DFT results

The (100) surface of beta-SrGe(PO4)2 (outermost layer O, subsurface O and P) was studied in r²SCAN, where its ESS − EV (filled surface states) equals 1.34 eV, its unoccupied surface-state position below the conduction band edge equals 0.74 eV and its isotropic surface stress f (tensile positive) equals 1.3 N/m.
H_{i}-Mg_{Ti} in rutile TiO2 was studied in HSE (remark: sensitive to the host's soft mode; the host may rearrange around Mg_Ti–H_i(+1)), where its metastable (+/0) defect level above the top of the valence band equals 0.72 eV and its metastable (+/0) defect level below the bottom of the conduction band equals 2.66 eV.